Simulation summary

r2SCAN on HSE06 geometries predicts that the oxygen interstitial neighboring the oxygen interstitial in beta-Si<sub>3</sub>N<sub>4</sub> (charge -1, spin 1/2, about C1 symmetry, nucleus: N with 1 N at 1.36 Å and 2 Si at 1.73 to 1.75 Å, 1.36 Å from the atom with the most spin) (remark: in a test radical the isotropic part was over 25% off the all-electron value) has an a<sub>iso</sub>(¹⁴N) of 0.82 MHz and a nitrogen-14 anisotropic hyperfine parameter (A∥ − a)/2 of 4.74 MHz.